Computed values

Task: estimate the PBE result for the neutral Sr vacancy (VSr) in strontium cerate (space group P3m1, No. 156) (-1.5% biaxial strain in the (0001) plane of the ordered structure, 45-atom supercell, referenced to the pure elements).
Answer: defect formation enthalpy ΔH$_{f}$ 8.5 eV

Task: estimate the non-SCC DFTB (tight binding) result for the (001) surface of stishovite (SiO2) (space group P42/mnm) (8.1 Å film) (remark: doubtful: the cell isn't fully relaxed).
Answer: γ$_{surf}$ 2.2 J m⁻²
In experiments on SiO2 (amorphous), the mean surface energy is 0.26 J/m² (296 K, total surface energy, anhydrous, heat of solution).

Task: estimate the PBE result for Sc$_{6}$B$_{2}$TlSn (space group Fm-3m, No. 225).
Answer: theoretical energy gap 0.0 eV

Q: What does r2SCAN give for the (100) surface of Co2ZrSi2 (space group I4/mmm) (5.6 Å film)?
A: The density of states within about 0.2 eV of the Fermi energy is 0.974 states/eV per atom.